{"formula": "amorphous Ga-Zn-O with Ga:Zn = 2:1", "case": "Ga atom (with a share of the trapped electrons; neighbours O at 1.85, 1.92 and 2.05 Å; nearest metal Zn at 2.43 Å; 1.71 Å from the defect) at an O vacancy (charge 0; the missing O was bonded to 2 Ga and 1 Zn; nearest metals Ga at 1.7 Å, Zn at 1.7 Å, Ga at 2.4 Å, Ga at 3.2 Å and Ga at 3.5 Å)", "xc": "r²SCAN ΔSCF", "remark": "not checked against measurements; a learned potential made the glass", "Ga 2p core-level binding energy shift relative to the Ga average in the defect-free film [eV]": -0.51}
{"formula": "Ge(100)(2×1)-I, one I atop each dimer atom", "case": "etch step (*Ge)2(*GeI)GeI + I(g) → (*Ge)2GeI2 + *GeI• (I• breaking the Ge-Ge dimer bond), 1.28 nm² cell", "xc": "RPBE//r²SCAN+rVV10", "remark": "not checked against measurements; a ligand bridges two atoms, which the equation doesn't show; other bonds change too; the product isn't quite the equation's; without the halogen atom's spin-orbit coupling", "E(product) − E(separated reactants) [eV]": 0.32}
{"formula": "amorphous 5:1:3 indium-gallium-zinc oxide", "case": "O atom (bonded to 4 In; 3.61 Å from the defect) at an O vacancy holding one H (charge -1; as H on metal; the missing O was bonded to 2 In and 2 Zn; nearest metals In at 1.7 Å, In at 2.0 Å, Zn at 2.3 Å, Zn at 2.9 Å and Ga at 3.6 Å)", "xc": "DFT-r2SCAN", "remark": "not checked against measurements; a learned potential made the glass; it may ionize in a larger cell; metals trap two of the electrons, and in HSE06 such forms are almost never as stable as charge +1; without the cell's charged background, about 0.2 eV higher per unit of positive charge; with the core hole its sign may differ", "initial-state O 1s core-level shift (CLS) from the mean O binding energy in the defect-free film [eV]": -0.28, "O 1s BE shift (initial state only, same atom, defective minus pristine) [eV]": -0.14}
{"formula": "the reaction Rh(C2H4)2(acac)* → Rh(CH3C(O)CHC(CH2)O)(C2H4)2* + H* on Rh(111) precovered with 10.2 H per nm²", "case": "1.57 nm² cell, acac: acetylacetonate", "xc": "RPBE//rev-vdW-DF2", "remark": "the reactant is unbound in this method, so this means little", "activation barrier relative to the adsorbed reactant [eV]": 0.62}
{"formula": "WSi2", "sg": "I4/mmm", "case": "free-standing 2.95 nm thick (110) film, 13 atomic layers, 300 K, current along [1-10]", "xc": "DFT-r2SCAN", "remark": "not checked against measurements", "ballistic conductance per unit width [G₀/nm]": 8.41, "specific ballistic conductance Gb/A [×10¹⁵ S/m²]": 0.221, "ballistic conductance per area normalized to the bulk value": 1.68, "relative conductivity σ/σ_bulk (constant-τ approximation, same τ for both)": 0.831}
{"formula": "β-Si3N4", "case": "N vacancy adjacent to Hf on the Si site (VN–HfSi), charge 0, spin 1/2, on the N site with 3 Si at a mean 1.73 Å, about Cs symmetry, nucleus: Si with 3 N at 1.72 to 1.79 Å, 2.66 Å from the atom with the most spin", "xc": "DFT-HSE06", "remark": "the isotropic part lacks core polarization", "smallest-magnitude principal value of the ²⁹Si hyperfine tensor [MHz]": -289, "²⁹Si hyperfine parameter A2 (principal values ordered by magnitude) [MHz]": -292, "silicon-29 hyperfine interaction along the principal axis of strongest coupling [MHz]": -366}
{"formula": "gaseous Mg(EtCp)(OH)", "case": "name: (ethylcyclopentadienyl)(hydroxo)magnesium", "xc": "G0W0@ωB97X-D3(BJ)//ωB97X-D3(BJ)", "remark": "not checked against measurements", "ionisation energy of occupied level 2, counted from the highest, degenerate levels grouped [eV]": 8.8, "ionisation energy of occupied level 3, counted from the highest, degenerate levels grouped [eV]": 10.5, "ionisation energy of occupied level 4, counted from the highest, degenerate levels grouped [eV]": 12.3, "ionisation energy of occupied level 5, counted from the highest, degenerate levels grouped [eV]": 12.9, "ionisation energy of occupied level 6, counted from the highest, degenerate levels grouped [eV]": 13.4, "ionisation energy of occupied level 7, counted from the highest, degenerate levels grouped [eV]": 13.7}
{"formula": "transition state of the gas-phase reaction Ru(cyclo[CHCHCHCHN])(EtCp) + Si(OH)3(Si(OH)3) → Ru(cyclo[CHCHCHCHN])(Si(OH)3) + Si(OH)3(cyclo[C(CH2CH3)CHCHCHCH])", "case": "singlet path, step 1 of 2; second reactant: a molecular model of an oxygen vacancy, which is an Si-Si bond; surface modeled: silica", "xc": "ωB97X-D3(BJ)", "r(Si–C) for the bond made in the reaction [angstrom]": 3.76, "Si–C Mayer BO (bond made in the reaction)": 0.00}
{"formula": "CH3CH(CH3)OH* → CH3CH(CH3)O* + H* on acac-precovered Mo(110) (2.3 acac/nm²)", "case": "1.75 nm² cell, acac: acetylacetonate", "xc": "harmonic transition-state theory on rev-vdW-DF2", "remark": "this method missed its lab check on clean surfaces' barriers; the layer has a lower arrangement that the search missed; any barrier to entering the layer is left out; may be too fast, as any rise to the separated fragments isn't counted", "log10 of the reactive sticking coefficient at 300 °C, neglecting site blocking by the layer": -0.2}
{"formula": "HI* → H* + I* on Si-terminated Mo5Si3(110)", "xc": "RPBE//rev-vdW-DF2", "transition-state energy relative to the gas-phase reactant [eV]": 0.23}
{"formula": "amorphous Ga-Zn-O with Ga:Zn = 5:1", "case": "O atom (bonded to 2 Ga and 1 Zn at 1.85 to 2.05 Å), defect-free, quenched sample 6", "xc": "HSE06 on r²SCAN geometries", "remark": "such values missed their lab check; a learned potential made the glass", "electric quadrupole coupling constant C_Q of the O-17 nucleus [MHz]": 5.23}
{"formula": "MoP", "sg": "P-6m2", "case": "free-standing (0001) slab, 3.02 nm thick,, 19 atomic layers, both faces Mo-terminated, with 5.5 F atoms/nm² adsorbed in an ordered layer on the top face, 300 K, current along [11-20], by projection on atomic spheres", "xc": "DFT-r2SCAN", "G_ads/G_total (ballistic, adsorbed F) [%]": 0.6, "ballistic conductance projected onto layer 1 from the top (Mo), normalised to the total [%]": 16.5, "ballistic conductance projected onto layer 2 from the top (P), normalised to the total [%]": 0.4, "ballistic conductance projected onto layer 3 from the top (Mo), normalised to the total [%]": 10.2, "ballistic conductance projected onto layer 4 from the top (P), normalised to the total [%]": 0.4, "ballistic conductance projected onto layer 5 from the top (Mo), normalised to the total [%]": 8.7}
{"formula": "Rh2Si", "sg": "Pnma", "case": "Co2Si-type structure, axes b < a < c, in shear on (010) along [100], other stresses relaxed", "xc": "DFT-r2SCAN", "strain perpendicular to the slip plane at a shear strain of 1.4% [%]": 0.0, "strain perpendicular to the slip plane at a shear strain of 3.5% [%]": 0.2, "strain perpendicular to the slip plane at a shear strain of 7% [%]": 0.9, "strain perpendicular to the slip plane at a shear strain of 10.5% [%]": 2.1, "strain perpendicular to the slip plane at a shear strain of 12.2% [%]": 2.8, "strain perpendicular to the slip plane at a shear strain of 14% [%]": 3.7}
{"formula": "OH-terminated α-cristobalite SiO2(101), 4.9 single SiOH/nm²", "case": "reaction O-Co(C5H5)* + H2S → O-Co(SH)* + CpH (co-reactant's ligand exchange; following O-H* + CoCp2 → O-Co(C5H5)* + CpH; the grafted Co is bonded to one O and one OH of the surface), 1.63 nm² cell", "xc": "RPBE//r²SCAN+rVV10", "remark": "r2SCAN+rVV10 missed its lab check on barriers; a higher saddle may lie on the way; a spin crossing wasn't calculated; its electronic state is in doubt; the reference surface isn't in its lowest form", "transition state energy with respect to the isolated reactants [eV]": -0.05}
{"formula": "clean GaN(10-10)", "case": "surface Ga atom (bonded to 3 N, and to F of the adsorbate; 0.1 Å below the adsorbate-free surface's top heavy atom; one of 2 alike) beside the adsorbed product of the step WF6 → WF5* + F*, coverage 1.01 per nm²", "xc": "PBEsol ΔSCF on r²SCAN+rVV10 geometries", "remark": "its lab check passed, but had no case like this; the product may have lower forms", "binding energy offset of the gallium 2p3/2 photoemission peak from the substrate's own peak [eV]": 0.47}
{"formula": "clean gold (111) surface", "case": "ordered monolayer of the alcohol C12H26O (R-OH → RO* + ½ H2, R = dodecyl), 5.49 molecules per nm², 2 per cell", "xc": "optB88-vdW on rev-vdW-DF2 geometries", "remark": "this kind of calculation missed its lab check; such changes were mostly too negative; noisy by about 0.05 eV; without the herringbone reconstruction", "work function difference (coated minus uncoated) [eV]": -0.70}